r²SCAN predicts that the Cd_Zn defect (next to 4 Te) in orthorhombic Zn₃STe₂ [C222, No. 21] (substituted fraction x = 1/12) has an a-axis length of 4.225 Å, a b-axis lattice constant of 7.082 Å, a c-axis length of 9.427 Å, a mean distance between the dopant and its 4 nearest neighbours of 2.779 Å and a relative change in volume per atom of 1.830 %.
r²SCAN gives the S_N defect (6-fold site) in orthorhombic ordered Mg₂.₅Zn₀.₅N₂ [Pmmn, No. 59] (substituted fraction x = 1/16) an a-axis length of 6.834 Å, a b-axis lattice constant of 7.157 Å, a c-axis length of 5.190 Å, a mean distance between the dopant and its 6 nearest neighbours of 2.480 Å and a relative change in volume per atom of 4.545 %.
r²SCAN gives La2Pd4InAl [P-3m1] an a-axis length of 4.552 Å and a c-axis length of 9.570 Å.
PBEsol predicts that orthorhombic CuSeO₄ [Pnma, No. 62] has an a-axis length of 8.837 Å, a b-axis lattice constant of 6.671 Å and a c-axis length of 5.000 Å.
PBEsol predicts that the Zn_Tl defect in rhombohedral ScTlIn₂Cl₆ [R3, No. 146] (substituted fraction x = 1/4) has an a-axis length of 7.406 Å, a c-axis length of 19.15 Å, a mean distance between the dopant and its 6 nearest neighbours of 2.877 Å and a relative change in volume per atom of -0.859 %.
r²SCAN predicts that the La_Y defect in rhombohedral YSc₂Pd₄Zn [R3̄m, No. 166] (substituted fraction x = 1/4) has an a-axis length of 4.575 Å, a c-axis length of 24.30 Å, a mean distance between the dopant and its 8 nearest neighbours of 3.070 Å and a relative change in volume per atom of 2.000 %.
r²SCAN predicts that tetragonal ScTiSi [P4/nmm, No. 129] has an a-axis length of 3.887 Å, a c-axis length of 7.216 Å, a density of 3.682 g/cm³, an average nearest-neighbor distance of 2.732 Å and an average distance between Si and its 9 nearest neighbours of 2.767 Å.
r²SCAN predicts that rhombohedral Sc₄Rh₂CoPd [R3̄m, No. 166] has an a-axis length of 4.537 Å and a c-axis length of 22.19 Å.
r²SCAN gives the Cd_Ag defect in chalcopyrite AgGaSe₂ [I4̄2d, No. 122] (substituted fraction x = 1/8) an a-axis length of 6.022 Å, a c-axis length of 11.18 Å, a mean distance between the dopant and its 4 nearest neighbours of 2.690 Å and a relative change in volume per atom of 1.842 %.
r²SCAN gives the In_Al defect in tetragonal ZrNb₂Al [P4/mmm, No. 123] (substituted fraction x = 1/8) an a-axis length of 4.035 Å, a c-axis length of 4.613 Å, a mean distance between the dopant and its 12 nearest neighbours of 3.037 Å and a relative change in volume per atom of 0.815 %.
r²SCAN gives the Ga_Al defect in rhombohedral BaAl [R3̄m, No. 166] (substituted fraction x = 1/14) an a-axis length of 4.565 Å, a c-axis length of 28.02 Å, a mean distance between the dopant and its 3 nearest neighbours of 2.601 Å and a relative change in volume per atom of -0.670 %.
r²SCAN predicts that trigonal Ba₃LaFe₂O₉ [P3̄m1, No. 164] has an a-axis length of 5.774 Å and a c-axis length of 7.292 Å.
r²SCAN predicts that ScTiCu4Al2 [P4/mmm] has an a-axis length of 4.301 Å and a c-axis length of 6.034 Å.
r²SCAN predicts that FeGaAl [I4mm] has an a-axis length of 3.014 Å, a c-axis length of 8.262 Å, a density of 6.751 g/cm³, an average nearest-neighbor distance of 2.490 Å and a shortest interatomic distance of 2.485 Å.
r²SCAN predicts that the Cr_Mo defect (site 4 of 5) in orthorhombic ordered W₀.₃₇₅Mo₀.₆₂₅ [Pmm2, No. 25] (with 5% chromium) has an a-axis length of 3.148 Å, a b-axis lattice constant of 4.457 Å, a c-axis length of 8.909 Å, a mean distance between the dopant and its 8 nearest neighbours of 2.703 Å and a relative change in volume per atom of -0.712 %.
r²SCAN predicts that orthorhombic In₃As₂Sb [Pmm2, No. 25] has an a-axis length of 4.425 Å, a b-axis lattice constant of 13.31 Å and a c-axis length of 6.252 Å.
r²SCAN predicts that orthorhombic Sc₃NiCu₂ [Cmmm, No. 65] has an a-axis length of 4.535 Å, a b-axis lattice constant of 13.56 Å and a c-axis length of 3.216 Å.
r²SCAN gives the Pt_Si defect in Mn5Si3-type Zr₅Si₃ (substituted fraction x = 1/12) an a-axis length of 8.002 Å, a c-axis length of 5.595 Å, a mean distance between the dopant and its 11 nearest neighbours of 2.947 Å and a relative change in volume per atom of 0.537 %.
PBEsol predicts that monoclinic Li₄CaBi₂ [C2/m, No. 12] has an a-axis length of 8.219 Å, a b-axis lattice constant of 4.752 Å, a c-axis length of 8.579 Å, a density of 5.080 g/cm³, an average nearest-neighbor distance of 2.870 Å and an average distance between Ca and its 14 nearest neighbours of 3.413 Å.
r²SCAN gives the Cd_Sr defect in tetragonal perovskite SrHfO₃ (substituted fraction x = 1/8) an a-axis length of 5.732 Å, a c-axis length of 8.236 Å and a relative change in volume per atom of -1.058 %.
r²SCAN predicts that the Li_Ag defect in chalcopyrite AgAlSe₂ (substituted fraction x = 1/8) has an a-axis length of 5.985 Å, a c-axis length of 10.90 Å, a mean distance between the dopant and its 4 nearest neighbours of 2.583 Å and a relative change in volume per atom of -0.675 %.
r²SCAN gives Bi substituting for Te in AuSbTe2 [Cmmm] (1 in 16) an a-axis length of 5.986 Å, a b-axis lattice constant of 8.485 Å, a c-axis length of 4.287 Å, a mean distance between the dopant and its 6 nearest neighbours of 3.032 Å and a relative change in volume per atom of 0.580 %.
r²SCAN predicts that Cu substituting for Ti in TiS [P-6m2] (1 in 18) has an a-axis length of 3.279 Å, a c-axis length of 3.204 Å, a mean distance between the dopant and its 6 nearest neighbours of 2.531 Å and a relative change in volume per atom of 0.558 %.
r²SCAN gives V substituting for Mn in Mn3Al9Si [P63/mmc] (1 in 6) an a-axis length of 7.478 Å, a c-axis length of 7.744 Å, a mean distance between the dopant and its 12 nearest neighbours of 2.607 Å and a relative change in volume per atom of 1.322 %.